{"compound": "AsSe", "space_group": "#225", "method": "HSE", "electronic density of states near the Fermi level (within about 0.4 eV) [states/eV per atom]": 0.491}
{"compound": "Zr4CN3(11-20) surface", "space_group": "#164", "system": "8.0 Å film", "method": "GGA-PBEsol", "vacuum work function [eV]": 3.56}
{"compound": "CaPbHf2O6", "space_group": "#44", "method": "GW (G0W0@r2SCAN)", "computed largest eigenvalue gap in the neighborhood of the Fermi level [eV]": 4.303, "computed energy gap between occupied and unoccupied states [eV]": 4.303}
{"compound": "SrInAlTe4", "system": "(100) film, about 12 Å thick (on the ordered crystal's own axes), with Se for the outermost Te", "method": "GGA-PBEsol", "mean NN distance [Å]": 2.691, "thickness excluding van der Waals radii [Å]": 10.74, "substituent–host nearest-neighbor distance in the film [Å]": 2.400}
{"compound": "Ru2Ge3", "space_group": "#116", "system": "Zn_{Ge} center (5-fold site), 1 in 24", "method": "vdW-DF-cx", "computed largest eigenvalue gap in the neighborhood of the Fermi level [eV]": 0.267, "computed energy gap between occupied and unoccupied states [eV]": 0.000, "measured": "undoped Ru2Ge3 (tetragonal high-temperature phase, P-4c2): band gap = 0.34 eV (high-temperature phase, gap derived from resistivity, resistivity vs temperature)"}
{"compound": "Cd3Ga2HfO8", "space_group": "#8", "method": "HSE", "computed largest eigenvalue gap in the neighborhood of the Fermi level [eV]": 2.691, "computed energy gap between occupied and unoccupied states [eV]": 2.691}
{"compound": "chalcopyrite ZnSnP2", "system": "Br_{P} center, 25% Br", "method": "HSE", "c-axis length [Å]": 10.90, "average distance from the dopant site to its 4 nearest neighbors [Å]": 2.890, "volumetric strain based on volume per atom [%]": 3.319}
{"compound": "Ni2CoIn2", "space_group": "P-3m1", "method": "PET-OMat-S (machine-learned potential)", "volume [Å³ per atom]": 16.1}
{"compound": "Sr2SbNO3", "space_group": "#63", "method": "SCAN", "remark": "doubtful: it includes the strain energy of another functional's geometry", "formation enthalpy [eV atom⁻¹]": -2.04}
{"compound": "ScRhCoIn", "space_group": "#216", "system": "Ga_{In} center, 1 in 8", "method": "MS-PBEl", "electronic density of states near the Fermi level (within about 0.4 eV) [states/eV per atom]": 0.380}
{"compound": "ScNi2P2", "space_group": "#139", "method": "HSE", "electronic density of states near the Fermi level (within about 0.2 eV) [states/eV per atom]": 0.205}
{"compound": "Pb2SSe(110) surface", "space_group": "#129", "system": "12.3 Å film", "method": "PET-OMat-S (machine-learned potential)", "surface energy [J m⁻²]": 0.12}